First-principles data

Q: What does r2SCAN meta-GGA give for a Zn atom (bonded to 4 O at 1.94 to 2.06 Å) in amorphous In-Ga-Zn oxide (In:Ga:Zn = 4:2:3) (defect-free, quenched sample 3) (remark: such values missed their lab check; a learned potential made the glass)?
A: The ⁶⁷Zn quadrupole coupling constant (C_Q) is 27.7 MHz and the electric-field-gradient (EFG) asymmetry η is 0.43.

Task: estimate the r²SCAN+rVV10 result for cation-deficient wurtzite AlN with 2.08% of cation sites vacant to compensate Si on 6.25% of cation sites ((0001) film, biaxial strain ε = -3%, one Al44Si3N48 quasirandom cell, no domain walls) (remark: this method missed its lab check).
Answer: d33,f (clamped film, out-of-plane) 2.24 pm/V

Task: estimate the r2SCAN meta-GGA result for HfN (hafnium nitride) in #225 (shear plane (001), shear direction [110], remaining stresses zero).
Answer: strain energy at 21% shear strain 217.2 meV atom⁻¹, strain energy at 24.5% shear strain 291.0 meV atom⁻¹, strain energy at 28% shear strain 369.1 meV atom⁻¹ and strain energy at 31.5% shear strain 446.4 meV atom⁻¹

Q: What does ωB97X-D3(BJ) give for gaseous Ti(CH3N(CH3)NH)I3?
A: The μ_tot is 6.57 D.

Task: estimate the r²SCAN+rVV10 result for GaN with 8.33% cation-site B doping in the layered-hexagonal (h-BN-type) phase, layers held planar (epitaxially strained to the (0001) plane of the wurtzite phase at -3% biaxial strain, single Ga44B4N48 SQS).
Answer: effective CN of Ga 3.2, average bond distance of Ga to its bonded neighbors 1.848 angstrom, effective CN of B 3.0, average bond distance of B to its bonded neighbors 1.458 angstrom, effective CN of N 2.7 and average bond distance of N to its bonded neighbors 1.759 angstrom

Q: What does transition-state theory on rev-vdW-DF2//r²SCAN+rVV10 give for the reaction Hf(NMe2)4 → Hf(NMe2)3* + NMe2* (Hf(NMe2)4 = tetrakis(dimethylamido)hafnium) at a full inhibitor layer of bis(dimethylamino)dimethylsilane (bound by SiMe2(NMe2)2 + H* → SiC4H12N* + C2H7N; 1.4 per nm²) on Cu2O(100) with 5.6 bridging OH per nm² (a model of copper's native oxide) (1.43 nm² cell, gas at 10 Pa) (remark: not checked against measurements; from a constrained structure, not a true saddle; in the adsorbed product the ligand only bridges to the surface; the product can fall back, so it assumes a further step that takes 1 s; with estimated vibrations)?
A: The log10 of the site-normalised net rate (s⁻¹) at 150 °C, parallel reactions not considered is -31.6, the log10 of the site-normalised net rate (s⁻¹) at 250 °C, parallel reactions not considered is -29.1 and the log10 of the site-normalised net rate (s⁻¹) at 350 °C, parallel reactions not considered is -27.4.

Task: estimate the r2SCAN meta-GGA result for Cu in Fm-3m (under a constant hydrostatic tension of 2 GPa, in tension along [111], other stresses relaxed, stress and strain counted from the hydrostatic state) (remark: past the first instability in r2SCAN).
Answer: min. phonon freq. (12.5% tensile strain, small-supercell q-points, excl. Γ acoustic modes, imaginary if < 0) 1.43 THz, min. phonon freq. (15% tensile strain, small-supercell q-points, excl. Γ acoustic modes, imaginary if < 0) 0.52 THz and min. phonon freq. (17.5% tensile strain, small-supercell q-points, excl. Γ acoustic modes, imaginary if < 0) -1.11 THz

Q: What does rev-vdW-DF2 give for the reaction CH3C(CH)CHC(CH2)CH3* → CH3C(C)CHC(CH2)CH3* + H* on Ru(0001) (remark: not checked against measurements)?
A: The reaction energy E_rxn, non-interacting separate adsorbates is -0.42 eV.

Q: What does DD-PBE0 on r²SCAN geometries give for an extra Ni atom in amorphous CaMgSi2O6 (Fermi level at mid-gap) (remark: not checked against measurements; a learned potential made the glass)?
A: The charge state with the lowest formation energy is 2 e.

Q: What does r²SCAN on HSE06 geometries give for an O_i center in alpha-quartz silica (charge -1, spin 1/2, about C1 symmetry, nucleus: Si with 5 O at 1.64 to 1.80 Å, 1.7 Å from the atom with the most spin)?
A: The site spin magnetisation (Voronoi-cell integration) is -0.013 electrons.

Q: What does r²SCAN on HSE06 geometries give for the Al_Hf-N_O associate in monoclinic hafnium oxide (charge +3, spin 1/2, on the O site with 3 Hf at a mean 2.08 Å, about C1 symmetry, nucleus: N with 2 O at 1.30 to 1.35 Å, 1 Al at 1.92 Å and 1 Hf at 2.84 Å, part of the defect and with the most spin) (remark: in a test radical the isotropic part was over 25% off the all-electron value)?
A: The isotropic part of the nitrogen-14 hyperfine tensor is 52.4 MHz and the ¹⁴N anisotropic hyperfine constant b (A∥ = a + 2b) is 34.3 MHz.

Task: estimate the transition-state theory on PBEsol with r²SCAN+rVV10's prefactor result for a single Ni adatom on monolayer MoS2 under 1.5% of biaxial tension (remark: the same calculation in r2SCAN+rVV10 missed its lab check on barriers).
Answer: hopping rate per path in the easiest direction at 25 °C 0.011 s⁻¹, hopping rate per path in the easiest direction at 100 °C 9.4 s⁻¹, hopping rate per path in the easiest direction at 250 °C 22000 s⁻¹ and hopping rate per path in the easiest direction at 400 °C 1.6e+06 s⁻¹

Task: estimate the r²SCAN molecular dynamics result for the recoil ejection of SiH3 from the surface of initially clean asymmetric-dimer Si(100)-p(2×2) with H added to a coverage of 13.5 × 10¹⁴ atoms/cm² (SiH3 group with 1 Si–Si back-bond and its Si at 0.90 Å below the outermost atom, launched as a whole along the outward normal, 1.18 nm² surface cell, T = 0 K) (remark: this method missed its lab check on differences between elements' cohesive energies; the threshold for a recoil of one of its atoms alone could be quite different).
Answer: recoil energy at the ejection threshold 3.76 eV and recoil threshold in units of the frozen-atom removal energy 1.28

Task: estimate the r2SCAN meta-GGA result for an O atom (bonded to 1 In and 2 Ga; 2.94 Å from the defect) at an O vacancy (charge +2; the missing O was bonded to 2 In and 2 Ga; nearest metals In at 2.1 Å, Ga at 2.4 Å, Ga at 2.5 Å, In at 2.5 Å and Ga at 3.6 Å) in amorphous oxide of In and Ga in the atomic ratio 1:2 (remark: such values missed their lab check; a learned potential made the glass).
Answer: C_Q(¹⁷O) 5.40 MHz and electric-field-gradient (EFG) asymmetry η 0.67

Task: estimate the HSE06 hybrid DFT result for near-interface oxygen vacancy in a-SiO2/a-InGaZnO4 (a-InGaZnO4 side, 2.2 Å from interface 1, local coordination 1 Ga + 1 In + 1 Zn) (remark: one site in one model; one charge is only metastable; the glass itself may hold the carrier; a lower structure may be missing; this method missed its lab check).
Answer: (+2/+1) charge transition level above the VBM of amorphous InGaZnO4 3.27 eV, separation between the amorphous InGaZnO4 conduction-band edge and the +2/+1 trap level, EC − Et -0.64 eV, (+2/+1) charge transition level above the VBM of amorphous SiO2 3.64 eV and separation between the amorphous SiO2 conduction-band edge and the +2/+1 trap level, EC − Et 3.83 eV

Q: What does DD-PBE0 on HSE06 geometries give for a F_C center in 3C-silicon carbide (3C polytype, q = +2, S = 1/2, near-C3v symmetry) (remark: probably depends on the cell's size)?
A: The total carbon spin population is 0.18 electrons, the total fluorine spin population is 0.05 electrons and the total silicon spin population is 0.77 electrons.

Q: What does scalar-relativistic ωB97M-V give for an isolated pair of neutral Si and P atoms (lowest electronic state found, relative to the separate atoms) (remark: not checked against measurements)?
A: The energy relative to the separated atoms at R = 1.5 Å is 2.675 eV, the energy relative to the separated atoms at R = 1.6 Å is -0.323 eV and the energy relative to the separated atoms at R = 1.8 Å is -3.111 eV.

Task: estimate the GGA-PBEsol result for Nd-doped rutile TiO2 with 1 Nd replacing Ti and 1 interstitial H per 8 formula units (lowest-energy configuration found, relaxed to zero stress, space group P1, parent rutile axes with a ≤ b) (remark: not checked against measurements; the rutile cell is partly reconstructed).
Answer: length of lattice vector a 4.771 angstrom, b 4.890 angstrom, c-axis lattice constant 3.028 angstrom, V per formula unit 35.06 Å^3 and largest cell-angle deviation Δθ_max from 90° 6.9 degrees

Q: What does DD-PBE0 give for the F dopant at the O site of amorphous In-Zn-O with cation ratio In:Zn = 1:2 (at an O position whose bonds to In were 2.11, 2.13, 2.26 and 2.32 Å long before the defect was created) (remark: a learned potential made the glass; not checked against measurements; one site in one model; includes a lasting rearrangement of the glass)?
A: The reaction energy Er for occupying the vacant O site from ½F2 (charge state going from 0 to +1, electron chemical potential at the CBM, negative if downhill) is -3.82 eV and the reaction energy Er for occupying the vacant O site from ½F2 (charge state going from +2 to +1, electron chemical potential at the CBM, negative if downhill) is -4.77 eV.

Task: estimate the transition-state theory with Eckart tunneling on r²SCAN-D4//ωB97X-D3(BJ) result for the vapor-phase conversion of Si(CH3)3(N(CH3)2) to SiCl(CH3)2(N(CH3)2) through ligand exchange with AlCl3 (coproduct Al(CH3)Cl2) (remark: not checked against measurements; the pair may be trapped as a complex).
Answer: base-10 logarithm of the limiting high-pressure rate constant k∞ in cm³ molecule⁻¹ s⁻¹ at 100 °C -23.6, base-10 logarithm of the limiting high-pressure rate constant k∞ in cm³ molecule⁻¹ s⁻¹ at 200 °C -21.9, base-10 logarithm of the limiting high-pressure rate constant k∞ in cm³ molecule⁻¹ s⁻¹ at 300 °C -20.8 and base-10 logarithm of the limiting high-pressure rate constant k∞ in cm³ molecule⁻¹ s⁻¹ at 400 °C -19.9

Q: What does HSE06 on r²SCAN geometries give for an O atom (bonded to 2 In, 1 Ga and 1 Zn; 3.59 Å from the defect) at interstitial H (charge +1; as a hydroxyl; nearest metals In at 2.6 Å, In at 2.7 Å, In at 2.8 Å, Ga at 2.8 Å and In at 3.0 Å) in amorphous In-Ga-Zn oxide (In:Ga:Zn = 3:1:1) (remark: such values missed their lab check; a learned potential made the glass)?
A: The C_Q(¹⁷O) is 1.86 MHz.

Task: estimate the scalar-relativistic r²SCAN result for an isolated neutral N–Hf atom pair (lowest electronic state found, unrestricted calculation).
Answer: expectation value of S² at a separation of 1.1 Å 0.75, expectation value of S² at a separation of 1.2 Å 0.75, expectation value of S² at a separation of 1.3 Å 0.75, expectation value of S² at a separation of 1.4 Å 0.75 and expectation value of S² at a separation of 1.5 Å 0.76

Q: What does HSE06 at r²SCAN's lattice give for B on Si's site next to interstitial H in beta-Si3N4 in P63/m (charge 0, C1 symmetry, local vibrational mode: the 3rd highest of 4, mainly a stretch of N-B) (remark: may lie within the host's longitudinal optical band)?
A: The harmonic frequency ω is 1171 cm^-1.

Task: estimate the a collision-limit estimate on ωB97M-V//PBE0-D3(BJ) result for the gas-phase reaction HfCl2(OiPr)2 → HfCl(OiPr)2 + Cl (remark: not checked against measurements).
Answer: upper-bound log10 k(p→∞) at 200 °C, with k in s⁻¹ -40.4, upper-bound log10 k(p→∞) at 300 °C, with k in s⁻¹ -30.4 and upper-bound log10 k(p→∞) at 400 °C, with k in s⁻¹ -23.4

Q: What does rev-vdW-DF2 give for Ir_3 on hydroxylated α-Al2O3(0001) (15.3 bridging OH nm⁻²) (adsorbed without reacting with the surface) (remark: the same calculation in r2SCAN+rVV10 missed its lab check; the flat form isn't level)?
A: The energy of the heaped or upright form less the flat-lying form is -0.51 eV.

Q: What does rev-vdW-DF2 give for the MoO(OH)* + H* -> MoO* + H2O* step on the Si-terminated tetragonal MoSi2(112) slab (remark: the saddle is only one stage's, and another may be higher; DFT didn't follow the whole path)?
A: The Mo-O bond length in the transition state (breaking bond) is 2.08 angstrom, the forming O-H bond distance at the TS is 1.39 angstrom, the absolute value of the transition-state imaginary frequency, frozen slab is 1255 cm^-1, the Q_ads^TS (Bader, net) is -0.82 e and the ZPE(TS) − ZPE(reactant state) is -0.07 eV.

Q: What does r²SCAN+rVV10 give for the wurtzite polymorph of Al0.67Sc0.33N with P substituting for 2.08 of every 100 anions (fully relaxed, single Al32Sc16PN47 SQS) (remark: this method missed its lab check)?
A: The optical dielectric constant normal to the c-axis is 5.07 and the ion-clamped dielectric constant parallel to c is 5.36.

Q: What does LAK on r²SCAN geometries give for a Zn atom (bonded to 4 O at 1.89 to 2.03 Å) in low-density amorphous InGaZnO4 (4.75 g/cm³) (defect-free, melt-quenched sample 2) (remark: such values missed their lab check; a learned potential made the glass; the sign means little, as η is near 1)?
A: The ⁶⁷Zn quadrupole coupling constant (C_Q) is -19.3 MHz.

Q: What does HSE06 on r²SCAN geometries give for Nb-doped ZnO (P63mc, 6.25% of Zn sites substituted, 2.6×10²¹ cm⁻³) (neutral dopants arranged periodically, fixed undoped r2SCAN cell, without spin-orbit interaction) (remark: not checked against measurements)?
A: The mean energy of the majority-spin Nb d level in the conduction band (above the valence band edge) is 2.77 eV, the bottom of the majority-spin Nb d level in the conduction band (above the valence band edge) is 2.68 eV, the top of the majority-spin Nb d level in the conduction band (above the valence band edge) is 2.88 eV, the filling of the majority-spin Nb d level in the conduction band is 100 % and the share on Nb of the majority-spin Nb d level in the conduction band is 79 %.

Q: What does scalar-relativistic Hartree-Fock give for an isolated neutral O–Hg atom pair (lowest-energy electronic solution found, vs. two non-interacting atoms) (remark: not checked against measurements)?
A: The energy relative to the separated atoms at R = 1.1 Å is 44.32 eV, the energy relative to the separated atoms at R = 1.2 Å is 27.46 eV, the energy relative to the separated atoms at R = 1.3 Å is 17.04 eV, the energy relative to the separated atoms at R = 1.4 Å is 10.71 eV, the energy relative to the separated atoms at R = 1.5 Å is 6.956 eV and the energy relative to the separated atoms at R = 1.6 Å is 4.593 eV.

Q: What does binary-encounter-Bethe (BEB) theory on Hartree-Fock orbitals with an ωB97M-V threshold give for gaseous In(NCO)3 (name: tris(isocyanato)indium) (remark: not checked against measurements)?
A: The electron-impact ionization rate constant (Maxwellian EEDF, Te = 2 eV) is 1.4e-16 m³/s, the electron-impact ionization rate constant (Maxwellian EEDF, Te = 3 eV) is 1.5e-15 m³/s, the electron-impact ionization rate constant (Maxwellian EEDF, Te = 5 eV) is 1.2e-14 m³/s and the electron-impact ionization rate constant (Maxwellian EEDF, Te = 10 eV) is 7.6e-14 m³/s.

Task: estimate the r²SCAN with half a core hole result for an O atom (neighbours Ga at 1.84 Å (which has 4 O), Zn at 1.94 Å (4 O), Zn at 2.00 Å (4 O), In at 2.41 Å (5 O)) in amorphous multicomponent oxide with In, Ga and Zn cations in a mole ratio of 1:1:4 (defect-free, melt-quenched sample 3, broadened by 1 eV, energy scale aligned to the experimental peak of ZnO) (remark: such values missed their lab check; a learned potential made the glass).
Answer: O K-edge absorption threshold (taken at a cross-section of 0.25 Mb) 532.27 eV, intensity-weighted mean energy of the O K-edge absorption (528–548 eV) 538.95 eV, 1st peak energy in O K-XANES (of 2 peaks) 537.7 eV and energy position of oxygen K-edge XANES peak 2 of 2 543.3 eV